| compound | symmetry | method | result | measured |
|---|---|---|---|---|
| Zr₃N₄ (trizirconium tetranitride) | Fd3̄m, cubic | r²SCAN | hydrostatic pressure coefficient of the energy gap -6.4 meV/GPa; calculated volume deformation potential of the band gap a_V 1.38 eV; calculated dE_g^dir/d ln V 1.25 eV; hydrostatic bulk modulus 216 GPa | Zr3N4 (cubic, I-43d): bulk modulus 224 GPa |
| Ni₃Sn₂Se₂ | R3̄m, rhombohedral | r²SCAN | average QTAIM atomic volume of Ni 12.6 Å3; average QTAIM atomic volume of Sn 20.5 Å3; average QTAIM atomic volume of Se 21.4 Å3 | - |
| Tm₅Si₃C | P6₃/mcm, hexagonal | r²SCAN | Tm-5d N(E_F) per eV per Tm atom 0.64; Si-3p N(E_F) per eV per Si atom 0.59; C-2p N(E_F) per eV per C atom 0.70 | - |
| ScMnPt2 | Pmmm | r²SCAN | average QTAIM atomic volume of Sc 9.6 Å3; average QTAIM atomic volume of Mn 11.0 Å3; average QTAIM atomic volume of Pt 22.3 Å3 | - |
| GaPOSe₃ | P1, triclinic | r²SCAN | V_zz(Ga) -3.47 ×10²¹ V/m²; (V_xx − V_yy)/V_zz at the Ga site 0.90; Ga quadrupolar coupling magnitude 14.3 MHz; highest-frequency Ga NQR line 8.08 MHz; V_zz(P) -0.73 ×10²¹ V/m²; (V_xx − V_yy)/V_zz at the P site 0.86 | - |
| BaIr₂GaP | I4mm, tetragonal | r²SCAN | cell volume per atom 20.7 Å³ per atom | - |
| Zr₂Al | I4/mcm, tetragonal | r²SCAN | ε_2 at 0.5 eV excluding the intraband (Drude) term 60; ε_2 at 0.75 eV excluding the intraband (Drude) term 38; ε_2 at 1 eV excluding the intraband (Drude) term 31; ε_2 at 1.25 eV excluding the intraband (Drude) term 22; ε_2 at 1.5 eV excluding the intraband (Drude) term 17; ε_2 at 2 eV excluding the intraband (Drude) term 20 | - |
| Sc₅ZrIr₆ | Immm, orthorhombic | r²SCAN | intensity reflection coefficient at 450 nm 33 %; intensity reflection coefficient at 550 nm 45 %; intensity reflection coefficient at 633 nm 58 %; intensity reflection coefficient at 650 nm 59 % | - |